Calculated properties

Task: estimate the r²SCAN ΔSCF on r²SCAN+rVV10 geometries result for an O atom (in ClMoO2; bonded to Mo, and to Si of the surface) of the adsorbed product of the step MoO2Cl2 → MoO2Cl* + Cl* on bare Si(100), with buckled dimers (p(2×2)) (coverage 0.85 per nm²) (remark: not checked against measurements; the product may have lower forms; less sure, as electrons probably drifted into a level that the hole pulls down).
Answer: O 1s core-level shift with respect to Mo-bound O in gaseous MoO2Cl2 -2.54 eV and core-hole screening part of the O 1s CLS relative to O bonded to Mo in an isolated MoO2Cl2 molecule -1.81 eV